According to PBEsol at r2SCAN's lattice, substitutional P on the Hf site (P_Hf) in baddeleyite-type HfO2 (charge state -1, C1 symmetry) has a mean distance from P to 3 O neighbours (for the defect's P) of 1.684 Å.

At the HSE06 at r2SCAN's lattice level, the F-P pair (F_O–P_Si) in α-quartz SiO2 (P3221) (charge state 0, C1 symmetry) shows a mean distance from P to 3 O neighbours (for the defect's P) of 1.619 Å and a bond length F-Si (at the defect) of 1.570 Å.